Simulation summary

formula, case, theory, remark, mean Ti ECoN, mean Ti–ligand bond length [angstrom], mean Bader charge q_B of titanium [e], avg. bond-vector change (far from dopants) [angstrom]
vacuum-separated HfO2 (101) slab containing 6 cation planes and constructed from the tetragonal structure (space group P42/nmc), "indexed on a 3.6 × 3.6 × 5.2 Å cell, bare, doped with 1 Ti for Hf per 45 Å² cell, dopants in the second cation layer", r²SCAN+rVV10, not checked against measurements; the doped film is only metastable, 4.8, 1.931, 2.33, 0.01